DFT results

With r2SCAN+rVV10, we obtain for Ag<sub>2</sub>TaSbO<sub>6</sub> in R-3, No. 148 a calculated density of 8.62 g/cm^3, an energy relative to competing phases of 16 meV atom⁻¹ and a cohesion energy of 5.17 eV per atom.

Calculations on NaHg<sub>4</sub>SbTe<sub>3</sub> in P-43m, No. 215 with r2SCAN+rVV10 yield a calculated density of 7.55 g/cm^3, an energy relative to competing phases of 43 meV atom⁻¹, a cohesion energy of 1.83 eV per atom and an electronic density of states at the Fermi level N(E<sub>F</sub>) of 0.01 per eV per atom.

Calculations on BaLaFeMoO<sub>6</sub> in Amm2, No. 38 with r2SCAN+U yield a calculated density of 6.71 g/cm^3.

With r2SCAN, we obtain for Ge<sub>2</sub>C in C2/m, No. 12 a calculated density of 4.42 g/cm^3, an energy relative to competing phases of 88 meV atom⁻¹, a cohesion energy of 5.04 eV per atom and an electronic density of states at the Fermi level N(E<sub>F</sub>) of 0.02 per eV per atom.

Calculations on HfIn in C2/c, No. 15 (spin polarization neglected) with r2SCAN yield a calculated density of 10.93 g/cm^3, a cohesion energy of 4.60 eV per atom and an electronic density of states at the Fermi level N(E<sub>F</sub>) of 0.564 per eV per atom.

With r2SCAN, we obtain for TaBeB in P-62m, No. 189 a calculated density of 10.84 g/cm^3, a cohesion energy of 6.41 eV per atom and an electronic density of states at the Fermi level N(E<sub>F</sub>) of 0.188 per eV per atom.

Calculations on BeSi<sub>2</sub>O<sub>5</sub> in C2/m, No. 12 with r2SCAN+rVV10 yield a calculated density of 2.43 g/cm^3, an energy relative to competing phases of 45 meV atom⁻¹ and a cohesion energy of 6.48 eV per atom.

Calculations on YMo2N3 in P-62m with r2SCAN yield a calculated density of 6.02 g/cm^3, an energy relative to competing phases of 215 meV atom⁻¹, a cohesion energy of 5.80 eV per atom and an electronic density of states at the Fermi level N(E<sub>F</sub>) of 0.18 per eV per atom.

With PBEsol, we obtain for NiPd<sub>3</sub>Cu<sub>2</sub> in P4/mmm, No. 123 a calculated density of 10.84 g/cm^3, an energy relative to competing phases of 27 meV atom⁻¹ and an electronic density of states at the Fermi level N(E<sub>F</sub>) of 1.05 per eV per atom.

With r2SCAN, we obtain for Sc<sub>3</sub>RhB<sub>2</sub> in Cm, No. 8 a calculated density of 4.84 g/cm^3, an energy relative to competing phases of 50 meV atom⁻¹, a cohesion energy of 5.75 eV per atom and an electronic density of states at the Fermi level N(E<sub>F</sub>) of 0.42 per eV per atom.

Calculations on Ag<sub>3</sub>InGeO<sub>5</sub> in Cm, No. 8 with r2SCAN yield a calculated density of 7.32 g/cm^3, an energy relative to competing phases of 49 meV atom⁻¹ and a cohesion energy of 3.95 eV per atom.

With r2SCAN+U, we obtain for Al2RuVO6 in R3 a calculated density of 5.39 g/cm^3, an energy relative to competing phases of 49 meV atom⁻¹ and an electronic density of states at the Fermi level N(E<sub>F</sub>) of 0.17 per eV per atom.

With r2SCAN+U, we obtain for BaV<sub>6</sub>O<sub>16</sub> in Cm, No. 8 a calculated density of 2.80 g/cm^3 and an energy relative to competing phases of 36 meV atom⁻¹.

With r2SCAN, we obtain for Ag<sub>3</sub>VO<sub>4</sub> in P2<sub>1</sub>3, No. 198 a calculated density of 6.48 g/cm^3, an energy relative to competing phases of 109 meV atom⁻¹ and a cohesion energy of 4.24 eV per atom.

Calculations on Ba<sub>2</sub>WPN<sub>5</sub> in P-1, No. 2 with r2SCAN yield a calculated density of 5.66 g/cm^3 and a cohesion energy of 5.33 eV per atom.

Calculations on Na4SnTe4 in P-421c with r2SCAN yield a calculated density of 3.93 g/cm^3, an energy relative to competing phases of -24 meV atom⁻¹ and a cohesion energy of 2.72 eV per atom. Measurements on Na4SnTe4 (orthorhombic, P212121) find a density of 4.15 g/cm³ (direct density measurement).